First-principles data

TaAlB (No. 63); r2SCAN; r2SCAN work of adhesion to Zn(0001): 1.44 J/m^2; γ_int with Zn(0001) (r2SCAN): 0.62 J/m^2; ratio of work of adhesion to work of cohesion for the interface with Zn(0001) (DFT-r2SCAN): 1.845
TiCuGeAs (No. 129); r2SCAN; r2SCAN work of adhesion to Zn(0001): 0.99 J/m^2; γ_int with Zn(0001) (r2SCAN): 0.50 J/m^2; ratio of work of adhesion to work of cohesion for the interface with Zn(0001) (DFT-r2SCAN): 1.274
ZrCuGe₂ (No. 129); r2SCAN; r2SCAN work of adhesion to Zn(0001): 1.45 J/m^2; ratio of work of adhesion to work of cohesion for the interface with Zn(0001) (DFT-r2SCAN): 1.868
Cu₂HfIn (No. 225), partner: Zn(0001), face: (1 1 0); r2SCAN; r2SCAN work of adhesion to Zn(0001): 1.56 J/m^2; ratio of work of adhesion to work of cohesion for the interface with Zn(0001) (DFT-r2SCAN): 2.004; γ_int with Zn(0001) (r2SCAN): 0.40 J/m^2
NiAlGe (No. 216); r2SCAN; r2SCAN work of adhesion to Zn(0001): 1.53 J/m^2; ratio of work of adhesion to work of cohesion for the interface with Zn(0001) (DFT-r2SCAN): 1.96
monoclinic CoGe, partner: Zn(0001), face: (0 1 0); r2SCAN; r2SCAN work of adhesion to Zn(0001): 1.51 J/m^2; ratio of work of adhesion to work of cohesion for the interface with Zn(0001) (DFT-r2SCAN): 1.945; γ_int with Zn(0001) (r2SCAN): 0.66 J/m^2